Crystal; System; Method; Remark; Result
amorphous Si3N4 with 4.3 NH2 and 4.3 NH per nm²; reaction B2H6 → B2H6* (in which its B-H bond parts), 1.16 nm² cell; r²SCAN+rVV10; "its edge-sharing tetrahedra may be unusually reactive; one patch of a glass that a learned potential made; other bonds change too; the slab has a lower form"; length of the new B-N bond in the product 1.60 Å
Ru(CH2CHCHCH2) adsorbed on Ru(10-11); -; r²SCAN+rVV10//rev-vdW-DF2; the same calculation in rev-vdW-DF2 missed its lab check; formation energy (against Ru(s), CH4(g) and H2(g)) 3.21 eV
amorphous InGaZnO4 (a-InGaZnO4); O atom (bonded to 3 In and 1 Ga at 2.11 to 2.19 Å), no defects, quench #6; HSE06 on r²SCAN geometries; "such values missed their lab check; a learned potential made the glass"; quadrupole coupling C_Q of ¹⁷O 1.58 MHz
amorphous mixed oxide of indium, gallium and zinc in the atomic proportions 5:1:3; "Zn atom (neighbours O at 1.91, 1.96 and 1.96 Å; nearest metal Ga at 2.84 Å; 1.73 Å from the defect) at an O vacancy (charge +1; the missing O was bonded to 1 In, 1 Ga and 1 Zn; nearest metals Ga at 1.6 Å, Zn at 1.7 Å, In at 2.3 Å, Zn at 3.4 Å and In at 3.5 Å)"; r2SCAN; "a learned potential made the glass; it may ionize in a larger cell; this form is never the stable one in HSE06"; "net s spin on the atom (in its PAW sphere) 0.027 electrons; net p spin on the atom (in its PAW sphere) 0.040 electrons; net d spin on the atom (in its PAW sphere) 0.016 electrons"